crystal; case; method; remark; E_vac − E_VBM [eV]
Sn₂GeSe₆; 2D sheet, +6% biaxial strain in its plane; HSE06@PBE; doubtful: the k-points may have missed a band edge, or a crossing of bands; 6.82
molybdenum ditelluride (MoTe₂); 2D sheet, +1% biaxial strain in its plane; r2SCAN; -; 5.12
In2Ga2SSe3; sheet, -1.5% biaxial strain in its plane; PBEsol; doubtful; 5.96
zirconium nitride bromide (ZrNBr); 2D sheet, -2% biaxial strain in its plane; HSE06; -; 6.79
SnSb₂Te₄; 2D sheet, +1.5% biaxial strain in its plane; revPBE+D3; -; 4.75
PbSnO₂; 2D sheet, +3.2% biaxial strain in its plane; PBE; -; 4.51
InSbTe₂Se; 2D sheet; PBE; doubtful; 5.47
Bi2Te3; sheet; PBE; -; 5.44
Mo₄S₆TeSe; 2D sheet, +3% biaxial strain in its plane; HSE06; doubtful; 6.29
Bi₂Al₂As₃I₃; 2D sheet; optB86b-vdW; doubtful; 5.23
InSbSe₂Te; 2D sheet, on the lattice of BiSbSe2Te; HSE06; doubtful; 5.71
tungsten diselenide (WSe₂); 2D sheet; PBE; -; 5.10
zirconium diselenide (ZrSe₂); 2D sheet, -1.2% uniaxial strain along a shortest lattice vector; PBE; -; 5.54
ordered GaSe₀.₅S₀.₅; 2D sheet; PBE+D4; doubtful; 6.08
CaCdCl4; sheet, -1.5% uniaxial strain in its plane, at right angles to a shortest lattice vector; PBE; -; 8.06
Sb₂SeTe₂; 2D sheet; HSE06@PBE; doubtful; 5.49
CoPS4; sheet; HSE03; -; 6.40
bismuth sulfide (Bi₂S₃); 2D sheet; r2SCAN; -; 6.65
SrGeO₂; 2D sheet; HSE06; -; 3.90
MgPbO₂; 2D sheet; HSE06; doubtful; 5.47
gallium selenide (GaSe); 2D sheet, +0.75% biaxial strain in its plane; vdW-DF2; -; 5.96
molybdenum diselenide (MoSe₂); 2D sheet, +2% biaxial strain in its plane; PBE0@PBE; -; 5.94
ordered WS₁.₅Se₀.₅; 2D sheet, +3% uniaxial strain along a shortest lattice vector; r2SCAN; doubtful; 5.54
Si₃C₅; 2D sheet; PBEsol; doubtful; 4.83